Computed values

SrMgSbF (P4/nmm), F on Sb's site / r²SCAN with HSE06 band edges / (2+/1+) thermodynamic transition level above the valence band edge 0.70 eV / (2+/1+) thermodynamic transition level below the conduction band edge 0.98 eV / (1+/0) thermodynamic transition level above the valence band edge 0.91 eV / (1+/0) thermodynamic transition level below the conduction band edge 0.78 eV